HSE06 on r2SCAN+rVV10 geometries predicts that antipolar orthorhombic (Pbca) HfO2 co-doped with 6.25 cat.% Sc and 6.25 cat.% V (zero external stress, random alloy modelled by one Hf28Sc2V2O64 SQS) (remark: not checked against measurements) has a shift of the highest occupied level from its position in the polar Pca2_1 phase, using anion alignment of -0.09 eV and a CBO with respect to the polar Pca21 phase, aligned at the anions of -0.09 eV.
r2SCAN ΔSCF on r2SCAN+rVV10 geometries predicts that a W atom (bonded to 4 N) of intact adsorbed W(NtBu)2(NMe2)2 on clean (111) surface of copper (θ = 0.67 nm⁻²) (remark: its lab check passed, but had no case like this; its calibration, in a metal, may not carry over; less sure for a transition metal in a compound) has a W 4f7/2 core-level binding energy (CLBE, Fermi-level reference, aligned to one measured peak) of 33.16 eV.
r2SCAN+rVV10//rev-vdW-DF2 predicts that the step Ti(CH3)Cl3* + H* → TiCl3* + CH4* on Al3Ti(110) with Al termination (remark: the same calculation in rev-vdW-DF2 missed its lab check; the barrier may be far too high, as the path may not begin at the reactant's lowest pose) has an activation energy relative to the separately adsorbed reactants of 0.99 eV.
r2SCAN+rVV10 gives the etch step (*Ge)GeBr3 + Br(g) → *Ge• + GeBr4(g) (Br• breaking the last Ge-Ge back bond; once the site has reacted with 2 HBr) on Ge(111) with one H on each top Ge atom (1.25 nm² surface cell) (remark: not checked against measurements; without the halogen atom's spin-orbit coupling) an adsorption energy before reaction (negative if bound) of -0.40 eV and an E_rxn, isolated reactants to isolated products of -1.49 eV.
RPBE ΔSCF on r2SCAN+rVV10 geometries gives an N atom (in C4H12NSi; bonded to 2 C and Si) of the adsorbed product of the step N-H* + SiH2(NEt2)2 → N-SiH2(NEt2)* + HNEt2 on fully NH-covered TiN(111), with NH on the N sites that continue the bulk lattice (θ = 1.08 nm⁻²) (remark: not checked against measurements; an idealized termination; the product may have lower forms; the hole is probably overscreened in this small cell) a core-level N 1s binding-energy shift (relative to N bonded to 2 C and Si in gaseous SiH2(NEt2)2, after adding the adsorbate-free surface's work function) of -1.82 eV.
LAK on r2SCAN geometries predicts that α-Ga2O3 in space group R-3c with H on 1.04% of its O sites, N(H) = 6.5×10²⁰ cm⁻³ (neutral dopants in a periodic supercell, undoped r2SCAN lattice parameters, without SOC) (remark: not checked against measurements) has a calculated intrinsic band gap of the host material of 3.834 eV.
r2SCAN on HSE06 geometries gives a cadmium-on-aluminum substitution in sapphire (aluminium oxide) (charge 0, spin 1/2, about C1 symmetry, nucleus: O with 3 Al at 1.81 to 1.92 Å and 1 Cd at 2.05 Å, 2.81 Å from the atom with the most spin) (remark: in a test radical the isotropic part was over 25% off the all-electron value) an isotropic ¹⁷O hyperfine constant A_iso of -7.76 MHz and an anisotropic part b of the ¹⁷O hyperfine interaction (A∥ = a_iso + 2b) of -10.7 MHz.
r2SCAN-D4/SMD//B3LYP-D4 gives the aqueous cleavage of the Si-Si bond of SiF3-Si(SiH3)3 (a cluster model of silicon) by OH⁻ (3 further explicit waters, etchant at 1 mol/L, associative path) (remark: this method missed its lab check) a maximum Gibbs energy rise from the reactants or any minimum to a later transition state at 25 °C of 34.8 kJ/mol and a per-bond log10 TST rate (rate in s⁻¹) for 1 M etchant at T = 25 °C of 6.7.